Computed values

With r2SCAN, we obtain for the W8ScBa7O32 (100) surface in #82 a γ_surf of 0.80 J m-2.
Calculations on Nb4GaIn3Bi8O28 in #10 with HSE06 yield a calculated band gap Eg of 3.00 eV.
Calculations on the Zr7BiSr8O24 (02-1) surface in #2 with r2SCAN yield a γ_surf of 1.15 J m-2.
Calculations on the (201) surface of PbNd4Te3 in Cmmm with r2SCAN (remark: on (201), N next to Nd, H to Nd and Pb) yield a r2SCAN E_act for NH3_ads dissociation of 1.42 eV, a r2SCAN NH3(g) dissociative chemisorption barrier of 0.47 eV, a DFT-r2SCAN energy of side-by-side NH3 dissociation products of -0.20 eV and a transition-state (TS) energy for NH3 splitting at the r2SCAN level of 0.467 eV.
Calculations on HfMgBr6 in #148 with r2SCAN+rVV10 yield a mean atomic volume of 28.0 Å^3/atom.
With r2SCAN, we obtain for Al2ScB6 in #191 a mean atomic volume of 8.9 Å^3/atom.
With LDA, we obtain for the (001) surface of Lu2Ni2Al in Immm (no spin) a γ_surf of 1.54 J m-2.
With r2SCAN, we obtain for IrV64Si31C32 in #187 (spin-unpolarized) a mean atomic volume of 11.2 Å^3/atom.
With r2SCAN+rVV10, we obtain for SnAs2 in #205 a shear modulus G of 26 GPa and an E of 68 GPa.
Calculations on HgC4N2H4Br2 in C2/m with r2SCAN+D4 yield a magnetization M of 0.00 μ_B/atom.
Calculations on Zr2KTe6 in #38 with r2SCAN+rVV10 yield a shear modulus G of 22 GPa and an E of 54 GPa.
Calculations on AgTbSe2 in #109 with HSE06 (remark: 4f levels left out) yield a calculated direct gap Eg^dir of 2.44 eV and a calculated Eg (with SOC) of 1.42 eV.
With PBEsol, we obtain for CdIn16Ge7Te32 in I-4 a formation energy from the elements of -0.15 eV/atom.
Calculations on Ne(i) in γ-Ni31Si12 with r2SCAN (remark: with one Ni atom pushed out of its site, with the framework broken) yield an interstitial neon binding energy of -4.46 eV.
Calculations on PdTa4 in #129 with r2SCAN yield a bulk modulus K of 207 GPa.
Calculations on the alpha-trititanium pentaoxide (011) surface with r2SCAN yield a γ_surf of 1.03 J m-2.